Calculated properties

[harmonic transition-state theory on r2SCAN+rVV10//rev-vdW-DF2] hfac ligand stripping from zinc in Zn(hfac)* on Cu(111), with Zn and hfac both remaining adsorbed, hfac: hexafluoroacetylacetonate (remark: the same calculation in rev-vdW-DF2 missed its lab check on barriers; only an estimate, as no saddle converged): log10 k_f(200 °C) in s⁻¹ = 3.6, log10 k_f(300 °C) in s⁻¹ = 5.2, log10 k_f(400 °C) in s⁻¹ = 6.4, log10 of the site-normalized backward rate constant in s⁻¹ at unit coverages, 300 °C = 10.8
[r²SCAN] polar orthorhombic (Pca21) ZrO2 with Nd on 6.25% of the cation sites and compensating vacancies on 1.56% of the O sites, (111) film at -2% biaxial strain, one quasi-random Zr30Nd2O63 cell (remark: not checked against measurements; functionals disagree widely): one third of the trace of the static dielectric tensor at fixed strain = 26.9, static dielectric constant normal to the film at fixed strain = 29.0, low-frequency dielectric constant along [100], the long axis, at constant strain = 21.8, clamped static relative permittivity along b = 27.0, static dielectric tensor component ε_33 at fixed strain, with 3 along the polar axis c = 31.8
[PBEsol on HSE06 geometries] hexagonal La2O3 (P-3m1), Ti on La's site, charge +2, spin 1/2, about Cs symmetry, nucleus: La with 7 O at 2.31 to 2.69 Å, 2.67 Å from the atom with the most spin: net spin within the atom's Voronoi cell = 0.010 electrons
[GGA-PBEsol] rhodium (Fm-3m, #225), randomly distributed Br_Rh substitutional defects, 2.9 for every 100 atomic sites of the perfect crystal: density ρ = 12.5 g/cm³, relative volume difference from the pristine crystal with the same number of sites (uncertain by 0.5 percentage points or more) = 1.1 %